First-principles data

According to rev-vdW-DF2, the band of the Si-H stretch of SiH bonded to three N (9 modes per cell) on β-Si3N4(0001) with 6.0 Si-H and 6.0 NH per nm² (cell covering 1.5 square nanometres) (remark: not checked against measurements) has an infrared intensity (per cell, field normal to the surface) of 290 km/mol.